Computed values

r²SCAN ΔSCF on r²SCAN+rVV10 geometries predicts that a surface C atom (bonded to 3 H, and to B of the adsorbate; 2.0 Å below the adsorbate-free surface's top heavy atom) beside reacted BF3 (split into CH3BF2 (with CH3 from the slab, with no bond to the surface) and F (on Si)) on amorphous SiO₂ surface at a coverage of 4.1 Si-CH₃ groups per nm² (adsorption density 0.69 nm⁻²) (remark: its lab check passed, but had no case like this; one small patch, and a learned potential made the glass; other products may be lower) has a core-level C 1s binding energy (from the vacuum level of the adsorbate-free surface, calibrated to one measured line) of 289.14 eV.